Computed values

Task: estimate the r2SCAN meta-GGA result for a (11-20) film of Ta2VC2 (about 9 Å thick (on the ordered crystal's own axes), with Hf for the outermost Ta).
Answer: density of states within about 0.2 eV of the Fermi level 0.389 states/eV per atom

Q: What does r2SCAN-L give for Hf2ZnC (R-3m)?
A: The density of states within about 0.2 eV of the Fermi level is 0.458 states/eV per atom and the mean Fermi velocity is 4.153 10⁵ m/s.

Q: What does r2SCAN meta-GGA give for the (100) surface of Rh2AgGa2 (P4/mbm) (7.1 Å film)?
A: The density of states within about 0.2 eV of the Fermi level is 0.493 states/eV per atom.

Q: What does HSE12 give for RhPdZnGa (P4mm)?
A: The density of states within about 0.2 eV of the Fermi level is 0.208 states/eV per atom and the mean Fermi velocity is 8.777 10⁵ m/s.

Q: What does MS-PBEl give for a (110)-oriented Ti2NbIn surface (Fm-3m) (9.2 Å film)?
A: The density of states within about 0.2 eV of the Fermi level is 1.150 states/eV per atom.

Q: What does r2SCAN+SOC give for Ti3Ir2Ge3 (P-62m)?
A: The density of states within about 0.2 eV of the Fermi level is 0.699 states/eV per atom.

Task: estimate the DFT (PBEsol) result for a (110)-oriented Hf3MoRu2 surface (P4/mmm) (4.5 Å film).
Answer: density of states within about 0.2 eV of the Fermi level 0.826 states/eV per atom

Task: estimate the DFT-LDA result for a sheet of TaMoS2Se2 (P2/m) (2 layers).
Answer: density of states within about 0.2 eV of the Fermi level 0.554 states/eV per atom

Q: What does DFT (PBEsol) give for a (110)-oriented TiNbMo2 surface (Fm-3m) (4.5 Å film)?
A: The density of states within about 0.2 eV of the Fermi level is 1.414 states/eV per atom.

Q: What does r2SCAN+D3(BJ) give for a 2D sheet of NbSn3S8 (P2/m) (1 layer) (remark: doubtful: the cells may differ in a second way, such as a distortion that only some of them made, so their differences needn't come from the stated change)?
A: The density of states within about 0.2 eV of the Fermi level is 0.164 states/eV per atom.

Q: What does r2SCAN+D3(BJ)-ATM give for a (11-20)-oriented Ti3InS6 surface (R-3) (11.6 Å film)?
A: The density of states within about 0.2 eV of the Fermi level is 0.383 states/eV per atom.

Task: estimate the DFT-LDA result for a (11-20)-oriented AlB2-type hafnium diboride surface (P6/mmm) (9.4 Å film).
Answer: density of states within about 0.2 eV of the Fermi level 0.476 states/eV per atom